First-principles data

Ge2Ni2Zr in I4/mmm by SCAN → cell volume per atom 14.5 Å³ per atom
In3GaN2As2 in Amm2 by HSE06 → cell volume per atom 20.0 Å³ per atom
ordered Cs0.75Rb0.25Cl in Cmmm by PET-OMat-S (machine-learned potential) → formation enthalpy -2.11 eV/atom
ordered Mg0.25Zn0.75Se0.5S0.25Te0.25 in Cm by mTASK → electron effective mass m* 0.22 m0
BaSrF2 in R-3m by HSE06 (remark: without LO-TO splitting) → highest-frequency Γ mode without LO–TO splitting 275 1/cm
C2INO in P-1 by rVV10 (remark: doubtful) → hole eff. mass (directional harmonic avg.) 2.044 m0
ordered In0.5Ga0.5As0.25Sb0.75 in Pm by PET-OMat-S (machine-learned potential) → G_Hill 22.64 GPa, VRH-averaged elastic modulus E 57.57 GPa, Poisson's ratio (Hill) 0.271, calculated Vickers hardness (empirical relation) 3.418 GPa, longitudinal acoustic velocity (polycrystalline average) 3.680 km s⁻¹, polycrystalline transverse sound velocity 2.061 km s⁻¹
AlGeTa4 in I422 by PBEsol (remark: without LO-TO splitting) → highest-frequency Γ mode without LO–TO splitting 425 1/cm